Simulation summary

With HSE06 ΔSCF on r2SCAN geometries, we obtain for Hf on Ga's site in InGaZnO4 in P2/m (Ga and Zn ordered in rows, charge +1, atom: Ga with 5 O at 1.87 to 2.41 Å, 3.2 Å from the defect) (remark: such values missed their lab check, which had only other elements) a core-level Ga 2p binding-energy shift (relative to the perfect crystal) of 0.55 eV.